Simulation summary

DFT-PBEsol gives a 2D form of niobium molybdenum telluride (NbMoTe4) a work function of 5.03 eV. r²SCAN+rVV10 gives a 2D form of cadmium tungsten molybdenum oxide (CdWMoO6) a work function of 4.74 eV. HSE03 predicts that a 2D form of AsMn2PSe6 (remark: doubtful) has a work function of 5.28 eV. DFT-PBEsol predicts that a sheet of HfNbSe4 (-0.5% uniaxial strain in its plane, at right angles to a shortest lattice vector) has a work function of 5.00 eV.